When Ta4Ir5P5 [I-4] is calculated with PBE0-1/3, the computed band gap Eg is 2.9 eV.
When Ta9Cu [Cmmm] (under an applied pressure of 1.5 GPa) is calculated with r²SCAN, the cell parameter a is 3.344 Å, the unit-cell edge length b is 4.591 Å, the unit cell dimension c is 22.66 Å, the crystal density is 16.15 g/cm^3, the mean distance to the closest neighbouring atom is 2.778 Å and the d_min(Ta–first shell) is 2.647 Å.
We ran HSE06 on CdHgSSe [R3m] and found that its computed minimum direct band gap is 0.652 eV.
When Ru2Ir3Ag3 [Pmm2] is calculated with PBEsol, the crystal density is 15.57 g/cm^3, the mean distance to the closest neighbouring atom is 2.695 Å, the cell parameter a is 4.427 Å, the unit-cell edge length b is 5.471 Å, the unit cell dimension c is 4.854 Å and the ⟨dNN⟩ (Ir site, 12-fold coordination) is 2.743 Å.
We ran r²SCAN on HgCdSTe [R3m] (+2% (0001) biaxial strain) and found that its perpendicular strain ε⊥ along the (0001) normal is -1.601 %.
When Sr2LaNbO6 [C2/m] is calculated with DD-r2SCANH, the computed minimum direct band gap is 5.676 eV.
When V6GaIr [Pm-3] is calculated with PBEsol, the enthalpy of formation is -0.4 eV atom⁻¹.
When 36H-SiC ([0001], [11-20] shear strain component = +4.5%) is calculated with HSE06, the electron effective mass m* is 0.51 mₑ. As measured, unstrained SiC (alpha, wurtzite, P63mc) has an electron mass of 0.6 m_e (300 K).
When FePt6Cu [I4/mmm] is calculated with r²SCAN, the computed band gap Eg is 0.0 eV.
When SrLaRu2Pb2 [P4mm] is calculated with PBEsol+DMFT, the maximum dynamically screened moment of a d shell in the paramagnetic state is 0.095 μ_B, the maximum short-time (τ = 0) d-shell moment is 1.485 μ_B and the m*/m_band is 1.096.
We ran r²SCAN on MgCoZn4O6 [P3] and found that its magnetization M is 0.3 μB/atom.
We ran HSEsol on Hg5CrNi2O8 [P4/mmm] and found that its computed band gap Eg is 0.0 eV.